Computed values

When a surface Ti atom (bonded to H and 8 Si, and to C and Al of the adsorbate; 0.1 Å above the adsorbate-free surface's top heavy atom) beside intact adsorbed AlMe2(OiPr) on clean C54 TiSi2(001) surface (adsorbate coverage of 0.64 per nm²) is calculated with r²SCAN+rVV10 (remark: the thin slab distorts; the surface is metastable, as it has a lower form; a bond of the surface opens), the r(Ti-H) is 2.15 angstrom, the smallest bonded Ti–Si distance is 2.52 angstrom, the d_max(Ti–Si) is 2.93 angstrom, the titanium–carbon bond distance to the adsorbate is 2.65 angstrom and the titanium–aluminum bond distance to the adsorbate is 3.01 angstrom.